At the r2SCAN level, the (110) face of tetragonal Pt₅V₄Ti in P4/mmm (thickness t = 5.7 Å) (remark: doubtful) shows a magnetization M of 0.98 μB/atom. At the LDA+U level, cubic NiCdCs₂F₆ in Fm3̄m (remark: not the ground state) shows a magnetization M of 0.20 μB/atom. At the PBEsol level, IrNi6Ag5 in Immm shows a magnetization M of 0.22 μB/atom. At the N12 level, the (112̄0) face of rhombohedral Ni₅Fe₃ in R3m (thickness t = 6.2 Å) shows a magnetization M of 1.37 μB/atom.